Calculated properties

- S substituting for one Mo atom at a depth of 1.2 Å in Si-terminated hexagonal MoSi2(10-11), S displaced from the lattice site after relaxation: rev-vdW-DF2 height of S above the clean surface's top atoms 0.78 Å, displacement of S from the lattice site 2.19 Å, distance from S to the nearest Si 2.18 Å, Bader charge of S -1.15 e, largest displacement of a host atom 0.92 Å
- single sulfur atom in place of N in the top plane of the TiN (100) surface, S displaced from the lattice site after relaxation: rev-vdW-DF2 height of S above the clean surface's top atoms 1.10 Å, displacement of S from the lattice site 1.10 Å, distance from S to the nearest Ti 2.54 Å, Bader charge of S -1.19 e, largest displacement of a host atom 0.12 Å
- NiSi(010) slab with one S atom substituted at the Si site 5.0 Å below its Ni/Si-terminated surface, crystal axes b, a, c in order of increasing length: rev-vdW-DF2 height of S above the clean surface's top atoms -4.97 Å, displacement of S from the lattice site 0.06 Å, distance from S to the nearest Ni 2.21 Å, Bader charge of S -0.55 e, largest displacement of a host atom 0.08 Å